Calculated properties

At the HSE06 on r²SCAN+rVV10 geometries level, a freestanding (011)-oriented HfO$_{2}$ thin film 7 cation layers thick, cut from the ferroelectric orthorhombic Pca2_1 phase (polar axis c, bare) (remark: not checked against measurements; includes the effect of the field from its faces' net charge; it may have no barrier to the lower form; only metastable) shows a surface excess energy per unit area relative to the parent crystal, averaged over both sides of 1.749 J m-2 and an E − E(bulk monoclinic P21/c) of 651.6 meV per cation.
At the PBEsol level, vacancy-compensated Sc-doped Pca2₁ ZrO$_{2}$, Sc on 6.25% of cation sites and vacancies on 1.56% of O sites (stress-free, one quasi-random Zr30Sc2O63 cell, uniform polarization reversal through the tetragonal structure) (remark: the same calculation in r2SCAN+rVV10 missed its lab check; real films switch at far lower fields) shows an intrinsic coercive field from max. dE/dP along the path, forward switching of 8.4 MV/cm and a backward-switching intrinsic E$_{c}$, from the steepest gradient of the energy–polarization path of 7.8 MV/cm.
At the r2SCAN level, an unsupported (110) film with a thickness of 0.67 nm, made of Rh (No. 225) (5 atomic layers, with 9.8 N atoms/nm² adsorbed in an ordered layer on the top face, 300 K, current along [1-10]) (remark: not checked against measurements; magnetic here, unlike the bulk, perhaps spuriously; functionals differ widely on its moments) shows a ballistic conductance per unit width G/W of 11.8 G₀/nm, a ballistic conductance per unit area of 1.36 ×10¹⁵ S/m², a Sharvin conductance per unit area relative to the bulk value of 0.586, a CRTA conductivity divided by the bulk value at identical τ of 0.371, a relative contribution of the majority spin channel to the total ballistic conductance of 52 % and a G$_{bal}$/G$_{bal}$,clean along the same crystal direction of 0.877.
At the HSE06-D3(BJ)//r²SCAN+rVV10 level, the reaction N-H* + MoCl5 → N-MoCl4* + HCl at a full inhibitor layer of pivalic acid (bound by tBuCOOH + NH2* → C5H9O2* + NH3; 3.4 per nm²), less one molecule per cell, on amorphous Si$_{3}$N$_{4}$ with surface densities of 4.3 NH$_{2}$ and 4.3 NH per nm² (1.16 nm² cell) (remark: not checked against measurements; from a constrained structure, not a true saddle; its edge-sharing tetrahedra may be unusually reactive; one patch of a glass that a learned potential made; the slab has a lower form; the true top may be higher) shows a TS energy relative to separated reactants of -0.89 eV, an activation barrier relative to the adsorbed state of 0.31 eV and a change in transition-state energy due to the inhibitor (inhibited − uninhibited, most favorable site on each) of 0.38 eV.
According to HISS, the molecular H$_{2}$ interstitial defect in amorphous InZnO (In/Zn = 5/1) (mean over sites beside voids, Fermi level at the conduction band minimum, against H2 gas) (remark: a learned potential made the glass; not checked against measurements) has a defect formation energy for undissociated H$_{2}$ at charge 0 of 0.16 eV.
According to r²SCAN with HSE06 band edges, a hydrogen atom occupying a nitrogen lattice site in Al$_{7}$GaN$_{8}$ (No. 8) (an ordered alloy, on the 4b site with 3 Al + 1 Ga neighbours at a mean 1.90 Å) (remark: such peaks were too low in GaN) has a photoluminescence peak energy for radiative recombination of a valence-band hole with the defect in charge state 0 of 1.82 eV.
According to B2GP-PLYP-D3(BJ)//ωB97X-D3(BJ), the gas-phase dissociative electron attachment e⁻ + TaF4(OSiMe3) → TaF3(OSiMe3) + F⁻ (remark: not checked against measurements) has a thermodynamic energy threshold E$_{thr}$ at 0 K of 2.82 eV.
At the PBE0-D3(BJ) on r²SCAN+rVV10 geometries level, the reaction Si-N + HBr → Si-Br + H-N of one molecule with one Si-N bond in hydrogenated amorphous silicon carbon nitride (SiCN:H) with 39 at.% H (model composition Si$_{36}$N$_{22}$C$_{28}$H$_{54}$) (at one 1.76 Å bond picked for a low transition state, with the attacked Si bonded to 1 H, 1 N and 2 C, and the leaving N to 3 Si at angles of 112° and 128° to the bond) (remark: the same calculation in r2SCAN+rVV10 missed its lab check on reaction energies; the glass is a bond-switching model) shows an energy of reaction from the separated gas molecule and glass, negative when energetically favored of -0.27 eV.
According to r²SCAN+rVV10, the band of the antisymmetric Ga-N stretch of NH bonded to three Ga (mixed with the skeletal bend at NH bonded to three Ga; skeletal bend at Ga bonded to four N; 11 modes per cell) on GaN(10$\bar{1}$0) with all Ga on-top sites singly occupied by NH$_{2}$ and all N on-top sites by H (1.0 nm² cell) (remark: less sure, as it couples to atoms that were held) has a harmonic vibrational frequency (intensity-weighted average) of 589 cm-1 and a harmonic freq. (deuterated, H → D) of 555 cm-1.
According to scalar-relativistic PBE0, a neutral Be atom interacting with a neutral K atom in vacuum (lowest electronic state found, spin-unrestricted) (remark: unlike r2SCAN's) has a N↑ − N↓ at 1.1 Å separation of 1, a N↑ − N↓ at 1.2 Å separation of 1 and a N↑ − N↓ at 1.6 Å separation of 1.
According to PBEsol, a phosphorus interstitial in NiSi$_{2}$ (No. 225) (remark: not checked against measurements; the real crystal may never be dilute in its defects; may not be converged with the cell's size) has a formation energy relative to the most stable P site in the extreme Ni-rich limit, where a native defect has zero formation energy of 3.28 eV, a formation energy relative to the most stable P site in the extreme Si-rich limit, where a native defect has zero formation energy of 2.73 eV and a formation energy relative to the most stable P site, at the midpoint of the chemical potential range of 2.93 eV.
At the ωB97X-D3(BJ) level, gaseous PtCl2 (name: platinum dichloride) shows a distance from central Pt to ligand Cl of 2.159 Å and a chlorine–platinum–chlorine angle of 180 degrees.
According to optB88-vdW//r²SCAN+rVV10, the reaction [C2H3O2]* + Mo(PhEt)2 → [C2H3O2]Mo(PhEt)* + PhEt (Mo(PhEt)2 = bis(ethylbenzene)molybdenum) at a full inhibitor layer of acetic acid (bound by AcOH → C2H3O2* + ½ H2; 7.4 per nm²) on bare W(110) (1.48 nm² cell) (remark: not checked against measurements; from a constrained structure, not a true saddle) has a TS energy relative to separated reactants of 1.11 eV and an activation barrier relative to the adsorbed state of 2.04 eV.
According to HSE06, a phosphorus atom occupying a silicon lattice site in FeSi-type RuSi has a d$_{min}$(P–Ru), q = 0 of 2.30 Å and a P dopant offset from the lattice site at q = 0 of 0.06 Å.
At the ωB97M-V//ωB97X-D3(BJ) level, gaseous WO3 (name: tungsten trioxide) shows an O 2p contribution to the orbital from which the electron is removed in vertical ionisation of 98 % and a root-mean-square (RMS) radius of the orbital from which the electron is removed in vertical ionization of 1.6 Å.
According to PBE0-D3(BJ)/SMD//B3LYP-D4 with 12 explicit outer waters, the aqueous ligand substitution [Sb(OH)$_{4}$]⁻ + C$_{3}$H$_{4}$O$_{4}$ → [Sb(C$_{3}$H$_{2}$O$_{4}$)(OH)$_{2}$(H$_{2}$O)]⁻ + H$_{2}$O (ligand, in any protonation state: malonate) (remark: not checked against measurements, and ωB97M-V/SMD's mean absolute error on binding constants is 1.8 log units) has a log K at 25 °C of 8.1.
At the HSE06 level, a single Te atom adsorbed on a suspended 2H-MoS$_{2}$ monolayer (remark: such sites, shapes and spins missed their lab check) shows a Te atom height h relative to the outer atomic plane of the sheet at charge 0 of 2.30 Å, a Bader charge on Te (q = 0) of 0.08 e, a total spin moment, charge state -1 of 1 Bohr magnetons, a shortest Te–S bond length, charge state -1 of 2.40 Å, a Te atom height h relative to the outer atomic plane of the sheet at charge -1 of 2.45 Å and a Bader charge on Te (q = -1) of -0.15 e.
At the HSE06-D3(BJ)//r²SCAN+rVV10 level, the reaction Ru(CO)3(dmbd·H)* + H2 → Ru(CO)2(dmbd·H)(H2)* + CO on methylated amorphous SiO2 (a model of SiOCH), with 2.8 Si-CH3 and 1.4 OH per nm², carrying the product of O-H* + Ru(dmbd)(CO)3 → O-Ru(CO)3(dmbd·H)* (1.45 nm² cell) (remark: not checked against measurements; one patch of a glass that a learned potential made; the slab may have a lower form) shows an energy change of reaction from isolated reactants to adsorbed products of 0.77 eV, a ΔE, separated reactants → separated products of 0.95 eV and an energy of desorption of the volatile product of 0.19 eV.
At the r2SCAN level, R3m-structured InGaZnO$_{4}$ with 4.9×10²⁰ Si atoms per cubic centimeter in place of 4% of its In atoms (crystal with Ga and Zn in separate layers, periodic array of neutral dopants, at the undoped r2SCAN lattice, site symmetry 3m) (remark: not checked against measurements) shows a mean Si nearest-neighbour bond length of 1.863 Å, a shortest bond length around Si of 1.851 Å, a longest Si nearest-neighbor bond length of 1.874 Å, a displacement Δr of Si relative to the host lattice site of 0.01 Å and an average nearest-neighbor distance of the replaced atom in the undoped crystal of 2.188 Å.
According to PBEsol, an Mo self-adatom at a close-packed step on Mo(110), Ru impurities filling alternate edge positions (remark: the added element's arrangement is assumed) has a total-energy difference, adatom at the base of the step minus adatom on the terrace of -0.547 eV.
At the HISS level, a substitutional tellurium impurity paired with the vacancy in Si (net spin 2 μB at charge 0 and 1 μB at charge -1) (remark: the spin is unsure) shows an offset ΔQ of the potential energy curve minima for charge states 0 and -1 of 2.29 amu^½ Å and a maximum atomic displacement between charge states 0 and -1 of 0.15 Å.
At the r²SCAN+rVV10//rev-vdW-DF2 level, SiH$_{3}$CH$_{2}$CHCH$_{2}$* decomposition to CH$_{2}$CHCH$_{2}$* + SiH$_{3}$* on an Si-terminated PtSi(011) slab with axes labelled so that b < a < c (remark: not checked against measurements) shows a reaction energy at infinite separation of the adsorbed species of -0.67 eV.
According to HISS, oxygen vacancy (V_O) close to the interface between amorphous Al$_{2}$O$_{3}$ and amorphous InGaZnO$_{4}$ (6.4 Å into the amorphous InGaZnO4 from interface 1, total charge 0, reaction: the O vacancy + H2 → 2 H on its cations) (remark: one path at one site in one model; an end point may not be fully relaxed; more than one step, with one saddle converged; not checked against measurements) has a ΔE‡ (forward) of 1.72 eV and a reverse activation energy of 1.33 eV.
At the LAK ΔSCF on r²SCAN geometries level, an O atom (neighbours Ga at 1.82 Å (which has 4 O), In at 2.06 Å (5 O), In at 2.15 Å (5 O)) in amorphous phase of In-Ga-Zn-O with 4:2:3 cation stoichiometry (defect-free, quenched sample 4) (remark: not checked against measurements; a learned potential made the glass) shows a core-electron binding energy shift ΔCEBE of O 1s from the O mean in the defect-free film of 0.09 eV.